At the r²SCAN level, a Br substitutional on S (next to 1 Ge and 2 Sn) in Ge1 S3 Se1 Sn1 in C2/m (site fraction 1/12) shows a ΔE_sub of -0.47 eV.
According to PET-MAD-S 1.6 (machine-learned potential), a Pb substitutional on Al (next to 8 Al and 4 Mg) in Al3 Mg1 in Cmmm (site fraction 1/24) has a ΔE_sub of 0.69 eV.
At the GGA-PBE level, Nb substituting for Hf (site 1 of 3) in Hf3P2 in Pnma (1 in 24) (remark: doubtful: it includes the strain energy of another functional's geometry) shows a ΔE_sub of 0.68 eV.
According to GGA-PBEsol, a substitutional Sn dopant in hexagonal-diamond germanium (site fraction 1/36) has a ΔE_sub of 0.22 eV.
At the r²SCAN level, a Bi substitutional on Si in chalcopyrite zinc silicon arsenide in I4̄2d (site fraction 1/8) shows a ΔE_sub of 1.74 eV.
According to PET-OMat-S (machine-learned potential), a Cd substitutional on Al (site 1 of 2) in Al2 Ga1 Sb3 in P3m1 (site fraction 1/8) has a ΔE_sub of 0.58 eV.
At the r²SCAN level, an As substitutional on S in Cu2 S2 Sr1 in I4/mmm (site fraction 1/10) shows a ΔE_sub of 1.83 eV.
At the SevenNet-0 (machine-learned potential) level, Hf substituting for Sc in rock-salt ScN in Fm-3m (1 in 16) shows a ΔE_sub of -0.48 eV.
At the PET-OMat-S+D3(BJ) (machine-learned potential) level, an Au substitutional on Zn (3-fold site) in Ge1 O6 Sn1 Zn2 in R3 (site fraction 1/8) shows a ΔE_sub of 4.86 eV.
According to GGA-PBE, Bi substituting for Te in Mg2STe in Cm (under +2.4% of biaxial strain in the (11-20) plane (on the ordered crystal's own axes), 1 in 8) has a ΔE_sub of 2.38 eV.
At the GGA-PBE level, F substituting for O (next to 3 Mg and 3 Zn) in MgZnO2 in R-3m (1 in 16) shows a ΔE_sub of 0.67 eV.
At the WC level, a B substitutional on Si in C2 Hf1 Si1 in R3m (site fraction 1/7) (remark: doubtful: it includes the strain energy of another functional's geometry) shows a ΔE_sub of 3.39 eV.